{"compound": "Gd2CF2", "space_group": "P-3m1", "system": "at 300 K", "method": "r²SCAN", "frequency ω at which the normalized cumulative κL reaches 50% [cm-1]": 65, "frequency ω at which the normalized cumulative κL reaches 90% [cm-1]": 202}
{"compound": "HP-KB3O5", "space_group": "C2/c", "system": "holes", "method": "HSE06+SOC", "remark": "The holes are so heavy that they may hop rather than move in bands, which the calculation assumes", "Seebeck coefficient (1e+18 cm⁻³ doping, 300 K) [μV/K]": 700, "Seebeck coefficient (1e+19 cm⁻³ doping, 300 K) [μV/K]": 501, "Seebeck coefficient (1e+20 cm⁻³ doping, 300 K) [μV/K]": 305, "Seebeck coefficient (1e+21 cm⁻³ doping, 300 K) [μV/K]": 120}
{"compound": "Cl7Mo2O2Tl", "space_group": "Pmmn", "method": "HSE06", "optical dielectric constant": 3.51, "refr. index": 1.87, "optical birefringence": 0.065, "sub-gap reflectivity R": 0.093, "clamped-ion polarisability [Å³ per formula unit]": 31.5}
{"compound": "ordered Rb1.5Na0.5BeF4", "space_group": "P-3m1", "system": "conduction electrons", "method": "r2SCAN+SOC", "Seebeck coefficient (1e+18 cm⁻³ doping, 300 K) [μV/K]": -411, "Seebeck coefficient (1e+19 cm⁻³ doping, 300 K) [μV/K]": -219, "Seebeck coefficient (1e+20 cm⁻³ doping, 300 K) [μV/K]": -71}